Calculations on Al3 Co1 Ru2 in No. 123 with RPA@PBEsol (remark: doubtful: it includes the strain energy of another functional's geometry) yield a ΔHf of -0.6 eV/atom. With MACE-MPA-0 (machine-learned potential), we obtain for Ni2 Rh1 Ta1 in No. 119 a ΔHf of -0.4 eV/atom. Calculations on Sn2 Ti1 in No. 139 with PET-OMAD-S (machine-learned potential) yield a ΔHf of -0.2 eV/atom. Calculations on As2 S4 Sr1 in No. 1 with r2SCAN+D3(BJ)-ATM (remark: doubtful: it includes the strain energy of another functional's geometry) yield a ΔHf of -0.9 eV/atom. With AM05, we obtain for TaHfSi2P2 in P4mm a ΔHf of -0.8 eV/atom. Calculations on Mg1 Sc1 Se2 in No. 166 with DFT-LDA yield a ΔHf of -1.4 eV/atom. Calculations on Mg4VPAs6 in Cm with r2SCAN+rVV10 (remark: doubtful: it includes the strain energy of another functional's geometry) yield a ΔHf of -0.3 eV/atom. Calculations on Au2 Hg1 Se1 Sn1 Te3 in No. 8 with r2SCAN meta-GGA yield a ΔHf of -0.1 eV/atom. With r2SCAN meta-GGA, we obtain for F7 Lu1 Na1 Y1 in No. 38 a ΔHf of -4.1 eV/atom. Calculations on Cr2 Mo1 Ru1 in No. 166 with HSE06 hybrid DFT yield a ΔHf of 0.7 eV/atom. With SG4, we obtain for Al1 Ca1 Si1 in No. 74 a ΔHf of -0.4 eV/atom. With mBEEF, we obtain for Mo1 P4 Re2 Ta1 in No. 156 a ΔHf of -0.3 eV/atom. Calculations on Hf1 S6 Se2 Sn3 in No. 166 with SCAN (remark: doubtful: it includes the strain energy of another functional's geometry) yield a ΔHf of -0.7 eV/atom. Calculations on RbKZn2As2 in P-3m1 with PET-OMat-S (machine-learned potential) yield a ΔHf of -0.5 eV/atom. With PET-MAD-S 1.6 (machine-learned potential), we obtain for Li2 Rb1 Sb1 in No. 166 a ΔHf of -0.7 eV/atom. With DFT (PBEsol), we obtain for Ca3 O4 V1 in No. 13 a ΔHf of -2.7 eV/atom. With HSE06 hybrid DFT, we obtain for Ga1 N4 Sc2 Y1 in No. 6 a ΔHf of -1.4 eV/atom. Calculations on AgHg2AlTe4 in I-42m with r2SCAN meta-GGA yield a ΔHf of -0.3 eV/atom. With PBEsol+D3, we obtain for Cu2 Hg1 S4 Si1 in No. 121 a ΔHf of -0.5 eV/atom. With DFT (PBEsol), we obtain for Sr2Ge3Al5 in P-4m2 a ΔHf of -0.2 eV/atom. Calculations on Ta2NbIn in P4/mmm with vdW-DF-cx yield a ΔHf of 0.0 eV/atom. Calculations on Cu2 In1 S4 Si1 in No. 121 with r2SCAN meta-GGA yield a ΔHf of -0.5 eV/atom. With HSE06 hybrid DFT, we obtain for Au1 Ru1 in No. 129 a ΔHf of 0.2 eV/atom. Calculations on Cr1 Nb5 in No. 65 with PET-OMat-S (machine-learned potential) yield a ΔHf of 0.1 eV/atom. With r2SCAN meta-GGA, we obtain for Si4GePd3 in R3 a ΔHf of 0.0 eV/atom. Calculations on As2 Sc3 in No. 166 with vdW-DF3-opt2 yield a ΔHf of -1.0 eV/atom. Calculations on Si1 Zn3 in No. 65 with DFT (PBEsol) yield a ΔHf of 0.1 eV/atom. Calculations on Ba1 Pt5 in No. 191 with r2SCAN+SOC yield a ΔHf of -0.5 eV/atom. Calculations on Pd4GeSi in P4/mmm with HSE06 hybrid DFT yield a ΔHf of -0.7 eV/atom. With PET-OMat-S (machine-learned potential), we obtain for Ag2 Ga1 Pd1 in No. 69 a ΔHf of -0.2 eV/atom. Calculations on Ag1 Mg5 in No. 189 with HSE06 hybrid DFT yield a ΔHf of -0.1 eV/atom. Calculations on Li2CuAs in P63/mmc with r2SCAN+SOC yield a ΔHf of -0.6 eV/atom.